{"compound": "triclinic C6H8B2Te4", "space_group": "P-1", "system": "pressurized to 0.5 GPa", "method": "HSE06+D3", "calculated band gap [eV]": 2.2}
{"compound": "tetragonal K3Li2Nb5O15", "space_group": "P4/mbm", "system": "(110) in-plane biaxial strain of +1.5%", "method": "HISS", "calculated band gap [eV]": 3.7, "lab value": "unstrained K3Li2Nb5O15 (P4bm): band gap 3.2 eV (298 K)"}
{"compound": "orthorhombic Ag2UO4", "space_group": "Cmmm", "method": "r2SCAN50", "calculated band gap [eV]": 5.8}
{"compound": "ZnAs2Te", "space_group": "R3m", "system": "+1% biaxial strain in the (0001) plane, other dimensions held", "method": "LC-ωPBE", "remark": "doubtful: the step to a band edge, which was taken from another method's bands, may not hold here", "calculated band gap [eV]": 4.6}